Computed values

Q: What does r2SCAN+rVV10 give for copper replacing ruthenium (Cu_Ru) in intermetallic SrRuIr2Ga4 (R-3m, no. 166) (on 1 of 4 sublattice sites)?
A: The near-Fermi-level density of states (DOS, window half-width ≈ 0.4 eV) is 0.356 states/eV per atom.

Q: What does HSE06 hybrid DFT give for a neutral molybdenum-on-aluminum antisite defect (Mo_Al) in intermetallic Mo6PtAl (P-4m2, no. 115) (periodic cell with 32 atoms)?
A: The near-Fermi-level density of states (DOS, window half-width ≈ 0.4 eV) is 0.578 states/eV per atom.

Task: estimate the rMS-RPBEl result for tungsten replacing hafnium (W_Hf) in ordered Hf0.5Zr0.5N (P-6m2, no. 187) (on 1 of 9 sublattice sites).
Answer: near-Fermi-level density of states (DOS, window half-width ≈ 0.4 eV) 0.274 states/eV per atom

Q: What does DFT-LDA give for intermetallic NiAuSn3 (P2_1/c, no. 14)?
A: The near-Fermi-level density of states (DOS, window half-width ≈ 0.4 eV) is 0.450 states/eV per atom.

Task: estimate the HISS+SOC result for a neutral tantalum vacancy (V_Ta) in intermetallic Ta2CoAl3 (R-3m, no. 166) (periodic cell with 24 atoms) (remark: doubtful: the run may have ended in a false, metastable or unconverged electronic or spin state).
Answer: near-Fermi-level density of states (DOS, window half-width ≈ 0.4 eV) 0.314 states/eV per atom

Q: What does r2SCAN+rVV10 give for calcium copper iridium oxide (CaCu3Ir4O12) (Im-3, no. 204) (remark: doubtful: the average over energy may be far from the value at the Fermi level itself, and can even change the other way)?
A: The near-Fermi-level density of states (DOS, window half-width ≈ 0.4 eV) is 0.641 states/eV per atom.

Task: estimate the TM result for a neutral cobalt-on-ruthenium antisite defect (Co_Ru) (site 2 of 3) in intermetallic Ru5CoAl6 (P4/mmm, no. 123) (periodic cell with 24 atoms).
Answer: near-Fermi-level density of states (DOS, window half-width ≈ 0.4 eV) 0.691 states/eV per atom

Task: estimate the r2SCAN+SOC result for indium replacing zinc (In_Zn) in ordered BaMg0.75Zn0.25 (P4/mmm, no. 123) (on 1 of 4 sublattice sites).
Answer: near-Fermi-level density of states (DOS, window half-width ≈ 0.4 eV) 0.885 states/eV per atom